| crystal | symmetry | case | functional | result |
|---|---|---|---|---|
| Mn3CoIn4 | P4/mmm | - | SOGGA | average DOS within approximately ±0.2 eV of the Fermi level 0.644 states/eV per atom; spin polarization around the Fermi energy -18.92 %; maximum spin magnetic moment on a single atom 2.907 Bohr magnetons; magnetocrystalline anisotropy energy (MAE, easy axis positive) 0.213 meV per atom; K$_u$ 2.161 MJ/m³; orbital magnetic moment of the most magnetic element 0.019 Bohr magnetons |
| PdTl$_6$ | P4/mmm, #123 | same cell size and shape as PdIn$_6$ | TPSS | average DOS within approximately ±0.2 eV of the Fermi level 0.509 states/eV per atom |
| Sr$_2$Au$_6$Pb | Fm$\bar{3}$m, #225 | - | MS1 | average DOS within approximately ±0.2 eV of the Fermi level 0.307 states/eV per atom |
| Cu$_2$HgPbS$_4$ | I$\bar{4}$2m, #121 | - | rSCAN | average DOS within approximately ±0.2 eV of the Fermi level 0.239 states/eV per atom |